Compound & Symmetry & Method & Result & expt. \\
\hline
AgSbOS & P21 & r2SCAN meta-GGA & electron mass (at 24° from the normal to the bc plane) 0.42 m_e; electron mass (along b) 0.44 m_e; electron mass (at 2° from [10−1]) 0.79 m_e & - \\
EuAt2 & P-3m1 & r²SCAN+rVV10 & computed least direct gap 1.08 eV; computed band gap with spin-orbit coupling 0.78 eV & - \\
K3FeIn2O6 & C2/m & r²SCAN+U shifted to the HSE06 gap & onset of direct absorption at 1 per μm 3.80 eV; computed onset above band gap 0.26 eV; onset of direct absorption at 10 per μm 4.36 eV; direct absorption at 589 nm 0.00 per μm; efficiency of an ideal solar cell 0.5 μm thick by direct absorption 0.3 % & - \\
WFe3 & Immm & r2SCAN meta-GGA & site moments (W) -0.50 μB & - \\
hexagonal close-packed Ir & - & r2SCAN meta-GGA & bulk modulus 376 GPa & Ir (fcc, Fm-3m): bulk modulus 371 GPa (298 K, annealed) \\
Ti₂IrPd₂PtAl₂ & P4̄m2 & r2SCAN meta-GGA & states at the Fermi level per eV per atom of its element (Ti 3d) 1.23; states at the Fermi level per eV per atom of its element (Ir 5d) 0.65; states at the Fermi level per eV per atom of its element (Pd 4d) 0.50; states at the Fermi level per eV per atom of its element (Pt 5d) 0.34; states at the Fermi level per eV per atom of its element (Al 3p) 0.43 & - \\
intermetallic Ca₃Ru₄Sn₄ & I4̄3m & r2SCAN meta-GGA & energy of formation -0.4 eV/atom & - \\
lithium iodide (LiI) & Fm3̄m & r²SCAN+rVV10 & electron density of states mass 1.2 m_e; effective density of conduction states at 300 K 3.2e+19 per cm³; distance to the next conduction band 0.88 eV; hole mass 1.0 m_e; hole density of states mass 6.9 m_e; effective density of valence states at 300 K 4.6e+20 per cm³ & - \\